First-principles data

bare Ni(111), ordered monolayer of the carboxylic acid C13H26O2 (R-COOH → RCOO* + ½ H2, R = dodecyl), 3.85 molecules per nm², 1 per cell
functional: r²SCAN+rVV10 on rev-vdW-DF2 geometries
remark: not checked against measurements; uncertain by about 0.2 μB
coating-induced spin moment change of the ferromagnetic slab: 0.2 μB per molecule